crystal; system; method; remark; thermochemical threshold at 0 K [eV]
the gas-phase dissociative electron attachment e⁻ + RhOCl → RhCl⁻ + O; -; PBE0-D3(BJ)//ωB97X-D3(BJ); not checked against measurements; 2.23
gas-phase ion-pair formation e⁻ + GeH2(py) → GeH(py)⁺ + H⁻ + e⁻; py: pyridine; ωB97M-V//ωB97X-D3(BJ); not checked against measurements; 7.90
dissociative ionization of gaseous ReO₃(OH) to ReO₃⁺ + OH + 2e⁻ by electron impact; -; r2SCAN-D4//ωB97X-D3(BJ); not checked against measurements; 15.18
gas-phase ion-pair production with cation rearrangement (e⁻ + HNiPr₂ → NiPr₂⁺ + H⁻ + e⁻); parent molecule: diisopropylamine; CCSD(T)//ωB97X-D3(BJ); not checked against measurements; 8.38
the gas-phase dissociative electron attachment e⁻ + BF2Br → BF2 + Br⁻; -; B2GP-PLYP-D3(BJ)//ωB97X-D3(BJ); not checked against measurements; 1.08
the gas-phase dissociative ionization e⁻ + FeH(CO) → FeH + CO⁺ + 2 e⁻; -; ωB97M-V//ωB97X-D3(BJ); not checked against measurements; 15.33
dissociative ionization of gaseous WBr by electron impact to form W⁺ + Br + 2 e⁻; -; ωB97M-V//ωB97X-D3(BJ); "not checked against measurements; includes a large, rough spin-orbit shift"; 11.16
gas-phase dissociative electron attachment e⁻ + GaMe(NHtBu) → Ga(NHtBu) + CH3⁻; -; PBE0-D3(BJ)//ωB97X-D3(BJ); not checked against measurements; 1.23
gas-phase dissociative ionization e⁻ + MoOCl(NEt2) → MoOCl + NEt2⁺ (rearranged) + 2 e⁻; -; r2SCAN-D4//ωB97X-D3(BJ); "not checked against measurements; a ground state's spin is unsure"; 8.53
gas-phase ion-pair formation e⁻ + BF3(OMe2) → BF2(OMe2)⁺ + F⁻ + e⁻; -; B2GP-PLYP-D3(BJ)//ωB97X-D3(BJ); not checked against measurements; 8.90
gas-phase dissociative electron attachment e⁻ + Ta(iPr)Cl4 → Ta(iPr)Cl3 + Cl⁻; -; B2GP-PLYP-D3(BJ)//ωB97X-D3(BJ); not checked against measurements; 0.43
gas-phase dissociative ionization e⁻ + Fe(OH)(Me-amd) → Fe(Me-amd) + OH⁺ + 2 e⁻; Me-amd: N,N'-dimethylacetamidinato; B2GP-PLYP-D3(BJ)//ωB97X-D3(BJ); "not checked against measurements; a ground state's spin is unsure"; 17.63
gas-phase reaction e + In(SH) → In⁺ + SH + 2e; -; CCSD(T)//ωB97X-D3(BJ); not checked against measurements; 8.94
the gas-phase dissociative electron attachment e⁻ + SiCpCl → SiCl + Cp⁻; -; ωB97M-V//ωB97X-D3(BJ); not checked against measurements; 1.45
GaI₂⁺ + H + 2e⁻ channel in electron ionization of gaseous GaHI₂; -; CCSD(T)//ωB97X-D3(BJ); not checked against measurements; 10.42
the gas-phase dissociative electron attachment e⁻ + tBuBr → CH3CBrCH3⁻ + CH3; parent molecule: tert-butyl bromide; ωB97M-V//ωB97X-D3(BJ); not checked against measurements; 3.01
the gas-phase dissociative electron attachment e⁻ + SiMeBr3 → SiBr3⁻ + CH3; -; B2GP-PLYP-D3(BJ)//ωB97X-D3(BJ); not checked against measurements; 0.71
gas-phase dissociative electron attachment e⁻ + TiF4(NCMe) → TiF3(NCMe) + F⁻; NCMe: acetonitrile; r2SCAN-D4//ωB97X-D3(BJ); not checked against measurements; 2.42
gas-phase dissociative electron attachment e⁻ + AlMe2(CH2tBu) → AlMe2 + CH2tBu⁻; -; PBE0-D3(BJ)//ωB97X-D3(BJ); not checked against measurements; 3.25
the gas-phase dissociative ionization e⁻ + c-C4H2F6 → C4HF6⁺ (SMILES FC1(F)[CH]C(F)(F)C1(F)F) (rearranged) + H + 2 e⁻; parent molecule: 1,1,2,2,3,3-hexafluorocyclobutane; ωB97M-V//ωB97X-D3(BJ); -; 12.82
gas-phase dissociative electron attachment e⁻ + SnMe2Et → SnMe2 + C2H5⁻; -; PBE0-D3(BJ)//ωB97X-D3(BJ); not checked against measurements; 1.87
gas-phase dissociative electron attachment e⁻ + SbH2(SiMe3) → SbH(SiMe3)⁻ + H; -; CCSD(T)//ωB97X-D3(BJ); not checked against measurements; 1.16
gas-phase dissociative electron attachment e⁻ + InMe2(iPr) → InMe2⁻ + iPr; -; CCSD(T)//ωB97X-D3(BJ); not checked against measurements; 1.03
gas-phase dissociative ionization e⁻ + InHMe → InH⁺ + CH3 + 2 e⁻; -; PBE0-D3(BJ)//ωB97X-D3(BJ); not checked against measurements; 9.07
gas-phase dissociative electron attachment e⁻ + ZrCpMe3 → ZrMe3⁻ + Cp; -; PBE0-D3(BJ)//ωB97X-D3(BJ); not checked against measurements; 3.96
gas-phase dissociative ionization e⁻ + SiCl(OEt) → SiCl⁺ + OEt + 2 e⁻; -; PBE0-D3(BJ)//ωB97X-D3(BJ); "not checked against measurements; a structure keeps a stray imaginary mode"; 11.99
electron-induced heterolytic cleavage AsOF₂ → AsOF⁺ + F⁻ in the gas phase; -; B2GP-PLYP-D3(BJ)//ωB97X-D3(BJ); not checked against measurements; 10.27
gas-phase dissociative ionization e⁻ + RhMeF2 → RhF2⁺ + CH3 + 2 e⁻; -; ωB97M-V//ωB97X-D3(BJ); not checked against measurements; 12.51
gas-phase dissociative electron attachment e⁻ + PhOMe → OPh + CH3⁻; parent molecule: anisole; ωB97M-V//ωB97X-D3(BJ); not checked against measurements; 2.68
the gas-phase dissociative electron attachment e⁻ + Si(NMe2)(OEt) → Si(NMe2)⁻ + OEt; -; ωB97M-V//ωB97X-D3(BJ); "not checked against measurements; a ground state's spin is unsure; a structure keeps a stray imaginary mode"; 4.53
dissociative (e,2e) ionization of gas-phase SbO₂(OH) to OH⁺ and neutral SbO₂; -; PBE0-D3(BJ)//ωB97X-D3(BJ); not checked against measurements; 15.62
gas-phase dissociative electron attachment e⁻ + Ta(NEt)Br3 → Ta(NEt)Br2⁻ + Br; -; B2GP-PLYP-D3(BJ)//ωB97X-D3(BJ); "not checked against measurements; a ground state's spin is unsure"; 3.03